Calculations on Rb<sub>2</sub>NiPdF<sub>6</sub> (space group R-3m) with r2SCAN+U yield a V/N of 15.6 Å3/atom. With r²SCAN, we obtain for NaCrH<sub>4</sub> (space group R3) an enthalpy of formation of -0.07 eV per atom. With r2SCAN+U+rVV10, we obtain for NiV(OH)6 (space group P1) a highest magnetic moment on any atom of 1.69 μB, a μ<sub>0M</sub> of 0.00 T and a FM stabilisation energy against the most favourable competing order of -5 meV per magnetic atom. With HSE06, we obtain for ordered Bi<sub>2</sub>Te<sub>1.5</sub>Se<sub>1.5</sub> (space group P-3m1) a calculated smallest valence-to-conduction band separation at the same k-point of 0.76 eV. Calculations on LiBF<sub>4</sub> (lithium tetrafluoroborate) (space group I4<sub>1</sub>/amd) with r²SCAN yield a theoretical density of 2.72 g cm⁻³, a decomposition energy ΔE<sub>d</sub> (compound minus competing phases) of 31 meV/atom and a crystal binding energy relative to isolated atoms of 5.02 eV per atom. As measured, LiBF4 (P3121) has a density of 1.967 g/cm³. With PBE, we obtain for K<sub>2</sub>NiF<sub>4</sub> (potassium tetrafluoronickelate(II)) (space group I4/mmm) a theoretical density of 3.23 g cm⁻³, a decomposition energy ΔE<sub>d</sub> (compound minus competing phases) of -7 meV/atom and a crystal binding energy relative to isolated atoms of 3.96 eV per atom. With HSE06, we obtain for RbLiWO<sub>4</sub> (space group I-4) a magnetization M of 0.00 μ_B/atom. Calculations on Na<sub>4</sub>SiSe<sub>4</sub> (space group P-42<sub>1</sub>c) with HSE06 yield a calculated E<sub>gap</sub> of 3.04 eV. With r2SCANh, we obtain for BC<sub>8</sub>N (space group Imm2) an enthalpy of formation of 0.04 eV per atom. Calculations on ScAgSn (space group Ima2) with r²SCAN yield an enthalpy of formation of -0.49 eV per atom. With r²SCAN, we obtain for U<sub>3</sub>Sb<sub>4</sub> (space group I-43d) an enthalpy of formation of -0.64 eV per atom. When U3Sb4 (I-43d) is measured, the formation enthalpy is -451.9 kJ/mol (298.15 K, direct reaction calorimetry). With r²SCAN, we obtain for Rh<sub>2</sub>NbIn (space group Fm-3m) a highest magnetic moment on any atom of 0.40 μB, a μ<sub>0M</sub> of 0.20 T, a modulus of the electron spin polarization P(E<sub>F</sub>) of 10 % and a FM stabilisation energy against the most favourable competing order of 6 meV per magnetic atom. Calculations on VBe<sub>12</sub> (vanadium beryllide) (space group I4/mmm) with PBE yield a magnetization M of 0.00 μ_B/atom. With r2SCAN+U+rVV10, we obtain for CaLaMnO<sub>4</sub> (space group P4/nmm) a magnetization M of 0.00 μ_B/atom. Calculations on YCr<sub>3</sub>B<sub>4</sub>S<sub>12</sub> (space group R32) with PBE yield a V/N of 18.4 Å3/atom. Calculations on Y8Ge3I8 (space group P2/m) with r2SCAN+rVV10 yield an enthalpy of formation of -1.36 eV per atom.